Simulation summary

| compound | symmetry | case | theory | result |
|---|---|---|---|---|
| tetragonal TaIr2Cu | I4/mmm, tetragonal | Ru_Ir center, 1 of 16 replaced | PET-OMAD-S (machine-learned potential) | substitution energy 0.75 eV |
| hexagonal MoNi5 | P-62m, hexagonal | - | HSE06 | N(E) within ~0.4 eV of E_F 0.634 states/eV per atom |
| CdZn4S3Te2 | Imm2 | - | MACE-MPA-0+D3(BJ) (machine-learned potential) | ΔH_f -0.59 eV/atom |
| cubic ZrNbMoIr | F-43m, cubic | - | LDA | N(E) within ~0.4 eV of E_F 0.516 states/eV per atom |